Computed values

Hf₂PbBaO₆ [P4/mmm], -1.6% equibiaxial strain in (001) by DFT (PBEsol) → computed smallest valence-to-conduction band gap at the same k-point 3.564 eV
GaAgCs₂F₆ [Fm3̄m] by GW (G₀W₀@PBE) → computed smallest valence-to-conduction band gap at the same k-point 5.637 eV